Simulation summary

| Crystal | Symmetry | System | Functional | Remark | Result |
|---|---|---|---|---|---|
| hexagonal MoW4TaN6 | P-6m2 | (11-20) plane strained biaxially by +1.5% | r²SCAN | - | DOS within ~0.4 eV of EF 0.487 states/eV per atom; strain energy per atom 10.56 meV atom⁻¹; half-trace of the in-plane stress tensor (compression negative) 11.00 GPa |
| rhombohedral Au4CaSb2 | R-3m | - | HSE | doubtful: it includes the strain energy of another functional's geometry | formation enthalpy -0.3 eV atom⁻¹ |
| rhombohedral Hg2Mg2S3Se | R3m | - | B3LYP | - | calculated min. direct gap 1.483 eV |
| monoclinic Cu5AgNi2 | C2/m | (010) plane strained biaxially by +1% | r²SCAN | - | calculated band gap 0.0 eV |
| trigonal Ge4SiC | P3m1 | (0001) plane strained biaxially by -2% | HSE | - | DOS within ~0.2 eV of EF 0.109 states/eV per atom |
| trigonal AlGa5N4Sb2 | P3m1 | - | HSE | - | calculated band gap 0.0 eV |
| tetragonal TiHfSr2Se6 | P4mm | under 0.5 GPa | GGA-PBEsol | - | calculated band gap 0.0 eV |
| trigonal Al2Mn3PdZr2 | P3m1 | (10-10) plane strained biaxially by +1.6% | r²SCAN | - | DOS within ~0.2 eV of EF 0.439 states/eV per atom; DOS spin polarization near EF -30.19 %; largest local magnetic moment (spin contribution) 3.948 Bohr magnetons |
| HfPo | P63/mmc | - | r²SCAN+SOC | - | formation enthalpy 0.1 eV atom⁻¹ |
| rhombohedral CdH12TeO9 | R3 | under 4.5 GPa | HSE | - | calculated min. direct gap 5.957 eV |
| hexagonal GeO | P63mc | - | rev-vdW-DF2 | doubtful: the cell is unstable against strain in DFT | elastic stiffness constant C11 38.40 GPa; elastic stiffness constant C12 76.33 GPa; elastic stiffness constant C13 8.35 GPa; elastic stiffness constant C33 30.16 GPa; elastic stiffness constant C44 10.15 GPa |
| CS2 | Pa-3 | - | HSE12s | - | calculated min. direct gap 4.189 eV |